Computed values

At the PBE level, FeCoAl2As2 (R-3m) (-1% biaxial strain in the (11-20) plane) shows an average DOS within approximately ±0.2 eV of the Fermi level of 0.651 states/eV per atom, a spin polarization around the Fermi energy of -27.02 %, a largest single-site spin moment (m_max) of 0.333 μB, an E(ε) − E(0) of 2.111 meV/atom and a mean in-plane stress (negative in compression) of -2.153 GPa.